DFT results

| formula | symmetry | method | remark | ΔE$_{f}$ [eV/atom] | lab value |
|---|---|---|---|---|---|
| Cd$_{2}$NiC$_{10}$N$_{4}$O$_{8}$H$_{14}$Cl$_{4}$ | P$\bar{1}$ | HSE06 | - | -0.67 | - |
| AgIn$_{3}$As$_{2}$Te$_{2}$ | P$\bar{4}$m2 | LDA | doubtful: it includes the strain energy of another functional's geometry | -0.19 | - |
| Mg$_{2}$PN$_{3}$ | Cmce | PET-OMat-S (machine-learned potential) | - | -0.82 | - |
| NaCl-type HgS | - | OFR2 | - | -0.09 | HgS (P3121): formation enthalpy = -58.2 kJ/mol (298 K, red form) |
| Mg2SnSe4 | Cmc21 | LDA | doubtful: it includes the strain energy of another functional's geometry | -0.80 | - |
| Fe$_{2}$Ni$_{9}$Cu | P4/mmm | PET-OMat-S (machine-learned potential) | - | -0.05 | - |
| Mo7Co6 | R-3m | r2SCAN+rVV10 | - | 0.09 | - |
| SbTiO$_{3}$ | R3m | RPA@r2SCAN | - | -2.13 | - |
| Cr$_{2}$MoCu$_{12}$ | I4/m | LDA | doubtful: it includes the strain energy of another functional's geometry | 0.25 | - |
| Rb2MgGeS4 | I-42m | PBEsol+D3 | - | -1.18 | - |
| PdPt$_{2}$Al | P4/mmm | SevenNet-0 (machine-learned potential) | - | -0.70 | - |
| CsMg$_{2}$Hg$_{2}$As$_{3}$ | Pmmm | LDA | doubtful: it includes the strain energy of another functional's geometry | -0.46 | - |
| TlSbSeTe | R3m | r²SCAN | - | -0.32 | - |
| Ta$_{2}$SnS$_{4}$Te$_{2}$ | P3m1 | GAM | doubtful: it includes the strain energy of another functional's geometry | -0.31 | - |
| InAl$_{4}$PSb$_{4}$ | I$\bar{4}$ | SCAN+rVV10 | - | -0.26 | - |
| ScVNO | P4/mmm | r²SCAN | - | -2.31 | - |